First-principles data

We ran GGA-PBEsol on the (11-20) face of Zr2TaMoC4 [R3m] (6.4 Å thick) and found that its surface formation energy is 3.17 J m-2. When the (010) face of Pt5NiGeSi2 [Amm2] (5.8 Å thick) is calculated with BEEF-vdW, the workfunction is 5.36 eV.